Simulation summary

| Compound | Symmetry | Theory | Result |
|---|---|---|---|
| MgI2 | R-3m | PBE+D3 | calculated electronic band gap 3.33 eV |
| intermetallic CaMg2Bi2 | P-3m1 | r²SCAN | Hill-averaged shear modulus GH 25.60 GPa; polycrystalline Young's modulus (Hill) 62.55 GPa; elastic stiffness coefficient c11 74.93 GPa; elastic stiffness coefficient c12 25.22 GPa; elastic stiffness coefficient c13 18.11 GPa |